Calculated properties

SrAc2O4 in #122 was studied in DFT-r2SCAN, where its V/N equals 17 Å³ per atom.
B2 EuSe was studied in r2SCAN+rVV10, where its largest atom-resolved magnetic moment equals 6.91 μ_B, its μ_0M_s equals 1.60 T, its Fermi-level spin polarization magnitude equals 100 % and its energy of the lowest non-ferromagnetic order relative to the ferromagnetic state equals 22 meV per magnetic atom. Experiment gives EuSe (NaCl type, Fm-3m) an ordered moment of 6.96 μB (for Eu, extrapolated to 0 K). Experiment gives EuSe (phase not stated) a saturation magnetisation of 1.32 T (4.2 K).
LiBC in #194 was studied in AFQMC on cohesion (with the RPA's size correction), where its E_coh (AFQMC) equals 5.49 eV/atom and its ratio of the correlation contribution to the total cohesive energy equals 27 %.
MgV2O6 in I4/mmm was studied in DFT-PBE, where its E_form equals -2.5 eV/atom. As measured, MgV2O6 (C2/m) has a formation enthalpy of -2202 kJ/mol (298 K).
Li2YScO4 in P2/c was studied in DFT-r2SCAN, where its density equals 3.92 g cm⁻³, its energy above the lowest-energy combination of other phases equals 82 meV/atom and its cohesive energy equals 5.96 eV/atom.
Within HSE06 under pressure (with r2SCAN+rVV10's cells and pressures), CaB2Se4 in #66 is found to have a derivative of the minimum direct HSE06 bandgap with respect to ln V of 2.57 eV.
Within DFT-r2SCAN, HgPdF4 in P21/c is found to have a magnetic moment of 0.0 μ_B/atom.
RhTe8 in #148 was studied in r2SCAN+rVV10, where its magnetic moment equals 0.0 μ_B/atom.
MgFe2O4 in #14 was studied in r2SCAN+U, where its E_form equals -2.0 eV/atom. In the lab, MgFe2O4 (Fd-3m) shows a formation enthalpy of -1427.7 kJ/mol (298 K).
Within r2SCAN+U, Tl2ScMoF6 in #225 is found to have a V/N of 18 Å³ per atom.
AgGaI4 in #82 was studied in DFT-r2SCAN, where its V/N equals 41 Å³ per atom.
Within DFT-r2SCAN, Ra2OSe in #59 (species: O2 Se) is found to have a ΔE for O2 release of 10.11 eV per molecule, a mass loss as O2 in the first decomposition step of 2.9 %, a reaction energy for release of solid selenium of 4.49 eV per Se atom and a relative mass loss Δm/m0 for the first Se removal step of 14.4 %.